Calculated properties

DFT (r2SCAN) predicts that ordered AlGaS2.5Se0.5 (C2, no. 5) has a calculated smallest direct gap of 1.773 eV. PET-MAD-S 1.6 (machine-learned potential) predicts that SrPdCl6 (R-3m, no. 166) (remark: doubtful: it relaxed to a cell whose proportions differ from the given one's by over 8%) has a lowest optical phonon at the zone centre (negative if imaginary) of 33.79 cm⁻¹. WC predicts that Nb5Pb (Cmmm) (+3.6% shear strain between [001] and [100]) has a density of states within about 0.2 eV of the Fermi level of 0.868 states/eV per atom. optB88-vdW gives HfFe4Pd (F-43m, no. 216) a net moment of 1.4 μB per atom.